{"compound": "monoclinic Rb4AuICl2", "space_group": "P2/m, no. 10", "system": "O-for-Cl substitution (site 2 of 2), 1 out of 8", "method": "r2SCAN+D3(BJ)-ATM", "calculated gap between filled and empty levels [eV]": 1.584}
{"compound": "tetragonal Ta5Mo4Ni (110) surface", "space_group": "P4/mmm, no. 123", "system": "thickness t = 9.0 Å", "method": "MACE-MPA-0 (machine-learned potential)", "surface energy [J/m2]": 2.59}
{"compound": "TiAl3N4", "space_group": "I4/mmm", "method": "r2SCAN meta-GGA", "density of states within about 0.4 eV of the Fermi level [states/eV per atom]": 0.271}
{"compound": "A15 Nb3Al", "space_group": "Pm-3n, no. 223", "system": "Mo-for-Nb substitution, 1 out of 24", "method": "PET-OMAD-S (machine-learned potential)", "substitution energy [eV]": -0.07}